Calculated properties

At the rev-vdW-DF2 level, BH2 adsorbed on Ru(0001) precovered with 3.1 Me-amd per nm² (1.59 nm² cell, Me-amd: N,N'-dimethylacetamidinate) shows a shortest bond from adsorbate B to surface Ru of 2.12 Å, a shortest bond from adsorbate H to surface Ru of 1.73 Å and a longest B-H bond length within the adsorbate of 1.36 Å.